DFT results

At the r²SCAN level, a (01-12)-oriented CoMnO3 surface (R-3) shows a surface energy of 1.30 J/m2.
According to r²SCAN, a (3 1 0)-oriented cubic perovskite KMgH3 surface has a surface energy of 0.58 J/m2.
According to r²SCAN, a (2 1 0)-oriented Co2ZrGe surface (Fm-3m) has a surface energy of 2.20 J/m2.
At the r²SCAN level, the (112) surface of Fe5PdSb4 (Cm) shows a surface energy of 0.45 J/m2.
According to r2SCAN+U, the (010) surface of CuNOF4 (Cc) (remark: perhaps lowered by a distortion) has a surface energy of 0.53 J/m2.
According to r²SCAN, a (11-20)-oriented LiCaAs surface (P-62m) (remark: may be polar) has a surface energy of 0.96 J/m2.
According to r2SCAN+U, a (11-26)-oriented FeMoF6 surface (R-3) has a surface energy of 0.73 J/m2.
At the r²SCAN level, a (0 0 1)-oriented ZrRh4Ir surface (P4/mmm) shows a surface energy of 2.51 J/m2.
According to GGA-PBEsol, a (1 0 1)-oriented TaCoAs2 surface (Pnma) (nonmagnetic calculation) has a surface energy of 0.90 J/m2.
According to r²SCAN, the (131) surface of ScNiSi2 (Cmcm) (no spin) has a surface energy of 1.45 J/m2.
According to r2SCAN+rVV10, the (0001) surface of MnS (P-3m1) has a surface energy of 0.35 J/m2.
At the r2SCAN+U level, a (0 0 1)-oriented Mo2O5 surface (C2/m) shows a surface energy of 0.18 J/m2.
At the r2SCAN+rVV10 level, a (1 1 1)-oriented Si(CN2)2 surface (Pn-3m) (remark: perhaps lowered by a distortion) shows a surface energy of 0.95 J/m2.
At the r²SCAN level, the (11-1) surface of Pd2TiO6 (P2/m) (remark: may be polar) shows a surface energy of 1.38 J/m2.
According to r²SCAN, the (0001) surface of AuRhO2 (R-3m) (remark: may be polar) has a surface energy of 1.07 J/m2.
Experiment gives Ge (Fd-3m) a surface energy of 1.06 J/m² ({111} implied). According to r²SCAN, a (10-13)-oriented 4H-Ge surface has a surface energy of 1.17 J/m2.
According to r²SCAN, a (1 0 1)-oriented TaPtCu surface (Ama2) has a surface energy of 2.38 J/m2.
According to r2SCAN+rVV10, a (01-13)-oriented ScZnPS surface (P3m1) has a surface energy of 0.85 J/m2.
According to r²SCAN, the (11-22) surface of Li6LaAs3 (P63mc) has a surface energy of 0.80 J/m2.
At the r²SCAN level, the (111) surface of Rh2VIn (Fm-3m) shows a surface energy of 1.85 J/m2.
According to r²SCAN, a (1 1 1)-oriented full-Heusler Co2TiSn surface has a surface energy of 2.56 J/m2.
At the r²SCAN level, the (010) surface of Li6Mn2ON2S (Pc) shows a surface energy of 0.86 J/m2.
According to r²SCAN, a (2 0 1)-oriented V4Rh surface (C2/m) has a surface energy of 3.05 J/m2.
According to r²SCAN, a (1 0 1)-oriented Li3Mg2Ni2RuO8 surface (Cmm2) has a surface energy of 1.09 J/m2.
According to r²SCAN, a (1 1 1)-oriented FeNi2Pt2 surface (P4/m) has a surface energy of 2.09 J/m2.
According to r²SCAN, a (1 0 0)-oriented Hf3Co4Pd2In3 surface (I4/mmm) has a surface energy of 1.83 J/m2.
According to r²SCAN, a (3 1 1)-oriented full-Heusler Fe2NbAl surface (nonmagnetic calculation) has a surface energy of 3.49 J/m2.
At the r²SCAN level, the (211) surface of Ba2Sr2MnFeTaWO12 (P-4) shows a surface energy of 1.08 J/m2.
According to r²SCAN, a (3 1 1)-oriented Ga2O3 surface (C2/m) (remark: perhaps lowered by a distortion) has a surface energy of 0.59 J/m2.
According to r2SCAN+rVV10, a (1 0 0)-oriented VSI surface (C2/m) has a surface energy of 0.15 J/m2.
At the r²SCAN level, a (11-20)-oriented ScBe4C2N surface (R3m) shows a surface energy of 2.27 J/m2.
At the r2SCAN+rVV10 level, the (20-25) surface of LiBaLaTeO6 (R3) shows a surface energy of 1.12 J/m2.